| Compound | Space group | System | Method | Remark | ¹¹⁵In isotropic hyperfine constant [MHz] | ¹¹⁵In dipolar hyperfine coupling T (A∥ = A_iso + 2T) [MHz] |
|---|---|---|---|---|---|---|
| bixbyite In2O3 | Ia-3 | Mn on In's site, charge 0, spin 2, on the In site with 6 O at a mean 2.19 Å, about C2 symmetry, nucleus: In with 6 O at 2.14 to 2.25 Å, 3.39 Å from the atom with the most spin, mean of 2 alike | HSE06 | the isotropic part lacks core polarization | 7.49 | 0.50 |
| ZnGaInO₄ | P2/m, no. 10 | substitutional Hf on the In site neighboring the O self-interstitial, Ga and Zn ordered in rows, charge +2, spin 1/2, on the In site with 6 O at a mean 2.19 Å, about Cs symmetry, nucleus: In with 6 O at 2.16 to 2.24 Å, 4.76 Å from the atom with the most spin | DD-PBE0 on HSE06 geometries | the isotropic part lacks core polarization | -7.18 | 0.17 |